ωB97M-V//ωB97X-D3(BJ) gives the reaction NF2Br(g) + e⁻ → NF2⁻(g) + Br(g) (remark: not checked against measurements) a thermochemical threshold energy at 0 K of -0.16 eV.
ωB97M-V//ωB97X-D3(BJ) predicts that the gas-phase dissociative ionization e⁻ + ZnMe(dmp) → ZnMe⁺ + dmp + 2 e⁻ (dmp: 3-dimethylaminopropyl) (remark: not checked against measurements) has a thermochemical threshold energy at 0 K of 10.60 eV.